DFT results

| Crystal | Space group | Case | measured | Theory | Remark | Result |
|---|---|---|---|---|---|---|
| cubic YGa₃ intermetallic | Pm3̄m | on the lattice of YAl3 | - | r2SCAN meta-GGA | - | mean nearest-neighbour distance 3.000 Å; mean bond length between the Ga site and its 12 nearest neighbours 3.000 Å |
| monoclinic TaSbO₅ | Pm | - | - | r2SCAN meta-GGA | - | electron effective mass 0.47 mₑ |
| monoclinic ordered Hf₀.₅Ti₀.₅O₂ | Pc | +1% uniaxial strain along [100] | - | DFT (PBE) | doubtful | harmonic average of the effective mass of holes over crystal directions 3.072 mₑ |
| AlN (aluminium nitride) | - | - | - | DFT-LDA | - | softest optical mode frequency at q = 0 (negative if unstable) 239.0 cm-1 |
| monoclinic TiSnTe₄ (titanium tin telluride) | P2/m | +1% uniaxial strain along [010] | - | PBE+D3(BJ) | - | mean density of states in a window of roughly ±0.2 eV centred on EF 0.533 states/eV per atom; E(ε) − E(0) 0.526 meV per atom; uniaxial stress σ (positive in tension) 0.630 GPa |
| monoclinic ordered Sc₀.₈₇₅Ga₀.₁₂₅N | C2/m | - | - | PET-OMat-S (machine-learned potential) | - | softest optical mode frequency at q = 0 (negative if unstable) 91.71 cm-1 |
| gamma-magnesium dihydride | - | -2% biaxial strain in the (001) plane | - | vdW-DF-cx | - | computed direct band gap 3.990 eV |
| MnTiAsP | P3m1 | - | - | MACE-MPA-0 (machine-learned potential) | - | volume per atom 15.5 Å³ per atom |
| tetragonal Fe₂RhCo intermetallic | P4/mmm | +1.12% shear strain between [100] and [001] | - | DFT (PBE) | - | magnetic moment 2.14 Bohr magnetons per atom |
| cubic BaTiO₃ (barium metatitanate) | Pm3̄m | on the lattice of PbTiO3 | unstrained BaTiO3 (Pm-3m): band gap = 3.41 eV (thermal gap from high-temperature equilibrium conductivity (above 600 C), conductivity minimum vs PO2) | DFT-LDA | - | computed direct band gap 1.918 eV |
| cubic GeTi₂SnO₆ | Fm3̄m | - | - | DFT (PBEsol) | - | calculated density 5.498 g/cm³; mean nearest-neighbour distance 2.094 Å; lattice parameter a 7.735 Å; mean bond length between the Ge site and its 12 nearest neighbours 2.735 Å |
| PbCl2-type strontium difluoride | - | - | - | DFT-LDA | - | computed direct band gap 6.995 eV |
| monoclinic GeSi₂C₂Sn | Cm | +1.5% uniaxial strain along [010] | - | r2SCAN meta-GGA | - | computed VBM–CBM gap 0.00 eV |
| BiGe₂SbS₅ | - | isolated sheet, +1.5% biaxial strain in its plane | - | r2SCAN meta-GGA | doubtful | VBM depth below vacuum 5.75 eV |
| monoclinic PdNiTe₄ (palladium nickel telluride) | P2/m | - | - | PBE+D3(BJ) | - | volume per atom 22.8 Å³ per atom |
| tetragonal Pb₃Ti₂SnO₉ (lead titanium tin oxide) | P4/mmm | - | - | DFT-LDA | - | computed VBM–CBM gap 1.69 eV |